## the reaction Al(acac)Cl2* → AlCl2* + acac* on Al-terminated Ni2Al3(10-11), acac: acetylacetonate
rev-vdW-DF2 results
remark: DFT didn't follow the whole path
Al-O separation at the saddle point for the dissociating bond: 3.36 Å
rigid-slab imaginary frequency at the first-order saddle point, given as a positive number: 25 cm-1
transition-state net Bader charge of the adsorbate: -2.95 e
zero-point energy correction to the forward activation energy: -0.04 eV